Calculated properties

Cleavage fracture on a (111) plane decorated with Re_Cu substitutional defects in Cu (#225) (4.52 Re per nm² or 1 per 4 primitive cells of the plane, neutral cell, cut between atomic planes 2.06 Å apart) was studied in PBEsol on rescaled r2SCAN geometries (remark: the same calculation in r2SCAN missed its lab check; may be of another magnetic state), where its E<sub>seg</sub> per Re atom (bulk → relaxed cleavage surface, negative values weaken cohesion) equals 0.53 eV and its relative change in relaxed work of separation with respect to the pure crystal equals 11.7 %.
tetragonal (P42/nmc) ZrO2 with Yb on 18.8% of the cation sites and compensating vacancies on 4.69% of the O sites (stress-free, one quasi-random Zr26Yb6O61 cell) was studied in DFT-LDA (remark: the same calculation in r2SCAN+rVV10 missed its lab check; the polar phase is strongly distorted; nearer to cubic than to tetragonal), where its relative energy (polar Pca2_1 phase = 0) equals -83.8 meV per formula unit.
Within r2SCAN meta-GGA, an O atom (bonded to 3 Ga; 2.78 Å from the defect) at an O vacancy holding two H (charge +2; as one H on metal and a hydroxyl; the missing O was bonded to 4 Ga; nearest metals Ga at 1.8 Å, Ga at 2.0 Å, Ga at 2.2 Å, Ga at 2.2 Å and Ga at 3.3 Å) in amorphous indium-gallium oxide (1:2 In:Ga) (remark: such values missed their lab check; a learned potential made the glass) is found to have a C_Q(¹⁷O) of 6.26 MHz and a quadrupolar asymmetry parameter η<sub>Q</sub> of 0.45.
Within harmonic transition-state theory on RPBE//rev-vdW-DF2, the reaction CH3C(C)O* + O* → CH2C(C)O* + OH* on Ru(10-15) is found to have a base-10 logarithm of the per-site forward rate constant in s⁻¹ at 200 °C and unit coverages of 0.1, a base-10 logarithm of the per-site forward rate constant in s⁻¹ at 300 °C and unit coverages of 2.3, a base-10 logarithm of the per-site forward rate constant in s⁻¹ at 400 °C and unit coverages of 3.8 and a log10 of the reverse reaction rate per site in s⁻¹ at unit coverages and 300 °C of 2.6.